| Formula | Symmetry | Case | Method | Remark | Result |
|---|---|---|---|---|---|
| Co | Fm-3m | freestanding 0.49-nm-thick (110)-oriented thin film, 4-atomic-layer-thick film | RPBE on rescaled PBEsol geometries | - | electronic density of states at the Fermi energy, N(E_F) 1.19 states/(eV atom) |
| gas-phase dissociation TeMe(CF3) → Te(CF3) + CH3 | - | - | r2SCAN-D4//ωB97X-D3(BJ) | not checked against measurements | BDE at 0 K 2.16 eV |